Calculated properties

When monoclinic Ho₃LiGe₂O₈F₂ [C2/c, no. 15] (temperature: 300 K) is calculated with DFT-r2SCAN, the wavenumber below which modes carry 50% of the heat in a polycrystal with 100 nm grains is 53 1/cm and the wavenumber below which modes carry 90% of the heat in a polycrystal with 100 nm grains is 195 1/cm.
We ran DFT-r2SCAN on hexagonal CrN [P6₃/mmc, no. 194] (temperature: 600 K) and found that its wavenumber below which modes carry 50% of the heat in a polycrystal with 100 nm grains is 192 1/cm and its wavenumber below which modes carry 90% of the heat in a polycrystal with 100 nm grains is 357 1/cm.
We ran r²SCAN+rVV10 on rhombohedral CrP₂S₆ [R3, no. 146] (temperature: 600 K) and found that its wavenumber below which modes carry 50% of the heat in a polycrystal with 100 nm grains is 64 1/cm and its wavenumber below which modes carry 90% of the heat in a polycrystal with 100 nm grains is 144 1/cm.
We ran r²SCAN+U on tetragonal CoZnMg₆O₈ [P4/mmm, no. 123] (temperature: 600 K) and found that its wavenumber below which modes carry 50% of the heat in a polycrystal with 100 nm grains is 190 1/cm and its wavenumber below which modes carry 90% of the heat in a polycrystal with 100 nm grains is 415 1/cm.
We ran r²SCAN+U on AgCrOF4 [P-1] (at 300 K) and found that its wavenumber below which modes carry 50% of the heat in a polycrystal with 100 nm grains is 71 1/cm and its wavenumber below which modes carry 90% of the heat in a polycrystal with 100 nm grains is 308 1/cm.
We ran DFT-r2SCAN on monoclinic BiGeF₇ [P2₁, no. 4] (temperature: 300 K) and found that its wavenumber below which modes carry 50% of the heat in a polycrystal with 100 nm grains is 44 1/cm and its wavenumber below which modes carry 90% of the heat in a polycrystal with 100 nm grains is 467 1/cm.
When hexagonal InFeO₃ [P6₃/mmc, no. 194] (temperature: 600 K) is calculated with r²SCAN+U, the wavenumber below which modes carry 50% of the heat in a polycrystal with 100 nm grains is 122 1/cm and the wavenumber below which modes carry 90% of the heat in a polycrystal with 100 nm grains is 282 1/cm.
We ran DFT-r2SCAN on tetragonal AlGaCu₂Se₄ [I4̄2m, no. 121] (temperature: 300 K) and found that its wavenumber below which modes carry 50% of the heat in a polycrystal with 100 nm grains is 53 1/cm and its wavenumber below which modes carry 90% of the heat in a polycrystal with 100 nm grains is 108 1/cm.
We ran DFT-r2SCAN on monoclinic MgBa₂Si₂O₇ (temperature: 300 K) and found that its wavenumber below which modes carry 50% of the heat in a polycrystal with 100 nm grains is 66 1/cm and its wavenumber below which modes carry 90% of the heat in a polycrystal with 100 nm grains is 437 1/cm.
We ran r²SCAN+rVV10 on tetragonal AlInCu₂Te₄ [I4̄, no. 82] (temperature: 300 K) and found that its wavenumber below which modes carry 50% of the heat in a polycrystal with 100 nm grains is 43 1/cm and its wavenumber below which modes carry 90% of the heat in a polycrystal with 100 nm grains is 92 1/cm.
We ran DFT-r2SCAN on CuSb3(PO4)6 [R3] (at 600 K) and found that its wavenumber below which modes carry 50% of the heat in a polycrystal with 100 nm grains is 63 1/cm and its wavenumber below which modes carry 90% of the heat in a polycrystal with 100 nm grains is 277 1/cm.
When monoclinic TiSr₂O₄ [P2₁/c, no. 14] (temperature: 300 K) is calculated with DFT-r2SCAN, the wavenumber below which modes carry 50% of the heat in a polycrystal with 100 nm grains is 58 1/cm and the wavenumber below which modes carry 90% of the heat in a polycrystal with 100 nm grains is 298 1/cm.
We ran DFT-r2SCAN on OsAl2 [I4/mmm] (at 300 K) and found that its wavenumber below which modes carry 50% of the heat in a polycrystal with 100 nm grains is 125 1/cm and its wavenumber below which modes carry 90% of the heat in a polycrystal with 100 nm grains is 332 1/cm.
We ran r²SCAN+rVV10 on rhombohedral BiKTe₂ [R3̄m, no. 166] (temperature: 300 K) and found that its wavenumber below which modes carry 50% of the heat in a polycrystal with 100 nm grains is 47 1/cm and its wavenumber below which modes carry 90% of the heat in a polycrystal with 100 nm grains is 99 1/cm.
When MnGa [R-3m] (at 300 K) is calculated with DFT-r2SCAN, the wavenumber below which modes carry 50% of the heat in a polycrystal with 100 nm grains is 52 1/cm and the wavenumber below which modes carry 90% of the heat in a polycrystal with 100 nm grains is 168 1/cm.
We ran DFT-r2SCAN on MnGeO [Imm2] (at 300 K) and found that its wavenumber below which modes carry 50% of the heat in a polycrystal with 100 nm grains is 71 1/cm and its wavenumber below which modes carry 90% of the heat in a polycrystal with 100 nm grains is 229 1/cm.
We ran r²SCAN+U on tusionite (MnSnB₂O₆) (temperature: 300 K) and found that its wavenumber below which modes carry 50% of the heat in a polycrystal with 100 nm grains is 105 1/cm and its wavenumber below which modes carry 90% of the heat in a polycrystal with 100 nm grains is 237 1/cm.
When tetragonal TiCrPdO₆ [P4₂nm, no. 102] (temperature: 300 K) is calculated with DFT-r2SCAN, the wavenumber below which modes carry 50% of the heat in a polycrystal with 100 nm grains is 118 1/cm and the wavenumber below which modes carry 90% of the heat in a polycrystal with 100 nm grains is 284 1/cm.
When azurite Cu₃(CO₃)₂(OH)₂ (temperature: 300 K) is calculated with DFT-r2SCAN, the wavenumber below which modes carry 50% of the heat in a polycrystal with 100 nm grains is 57 1/cm and the wavenumber below which modes carry 90% of the heat in a polycrystal with 100 nm grains is 149 1/cm.
We ran r²SCAN+rVV10 on monoclinic SnZnAg₂Te₃S [Cm, no. 8] (temperature: 300 K) and found that its wavenumber below which modes carry 50% of the heat in a polycrystal with 100 nm grains is 35 1/cm and its wavenumber below which modes carry 90% of the heat in a polycrystal with 100 nm grains is 77 1/cm.
When tetragonal Cr₅ZnS₈ [I4̄m2, no. 119] (temperature: 600 K) is calculated with DFT-r2SCAN, the wavenumber below which modes carry 50% of the heat in a polycrystal with 100 nm grains is 72 1/cm and the wavenumber below which modes carry 90% of the heat in a polycrystal with 100 nm grains is 184 1/cm.
We ran DFT-r2SCAN on rhombohedral PtCdSr₃O₆ [R3̄c, no. 167] (temperature: 600 K) and found that its wavenumber below which modes carry 50% of the heat in a polycrystal with 100 nm grains is 70 1/cm and its wavenumber below which modes carry 90% of the heat in a polycrystal with 100 nm grains is 202 1/cm.
We ran DFT-r2SCAN on monoclinic OsSc₄Cl₄ [C2/c, no. 15] (temperature: 300 K) and found that its wavenumber below which modes carry 50% of the heat in a polycrystal with 100 nm grains is 61 1/cm and its wavenumber below which modes carry 90% of the heat in a polycrystal with 100 nm grains is 165 1/cm.
We ran DFT-r2SCAN on hexagonal CrBeSm₃S₇ [P6₃, no. 173] (temperature: 600 K) and found that its wavenumber below which modes carry 50% of the heat in a polycrystal with 100 nm grains is 46 1/cm and its wavenumber below which modes carry 90% of the heat in a polycrystal with 100 nm grains is 174 1/cm.